Calculated properties

crystal  symmetry  theory  result
LaYV2O6  P2_1/m  r2SCAN  net magnetic moment μ 0.0 Bohr magnetons per atom
Hg10GeTcSe4S8  P1  r²SCAN+rVV10  volume 26 Å3/atom
Sr3Ca3CuNi4O15  P1  r2SCAN  ΔEf -2.0 eV per atom
Lu2Sc4ReN8  C2/m  r2SCAN  volume 12 Å3/atom